Calculated properties

DD-RSH-CAM gives Mg replacing Zr (MgZr) in monoclinic zirconia (substituted fraction x = 1/8) a calculated energy of the lowest unoccupied state relative to the highest occupied state of 3.679 eV, a total spin magnetic moment of the cell of 2 μB and a largest single-site spin moment (m_max) of 0.879 μB.

HSE predicts that triclinic Rh4Co6NiRu (space group P-1) has a DOS within ~0.4 eV of EF of 0.365 states/eV per atom, a spin polarization near the Fermi level of -28.61 % and a largest single-site spin moment (m_max) of 2.350 μB.